Calculated properties

compound & symmetry & theory & result \\
\hline
rhombohedral HgNi$_{3}$CsS$_{2}$ & R-3m & DFT-r2SCAN & density 5.70 g/cm³; cohesive energy 3.54 eV/atom; states at Fermi level 0.427 per eV per atom \\
triclinic Lu$_{4}$Na$_{7}$Rb$_{5}$F$_{24}$ & P1 & DFT-r2SCAN & volume 15.9 Å³/atom \\